orthorhombic tantalum pentoxide (#65); TPSS (remark: doubtful: it includes the strain energy of another functional's geometry); total energy with respect to the Pmmn structure 0.55 meV atom⁻¹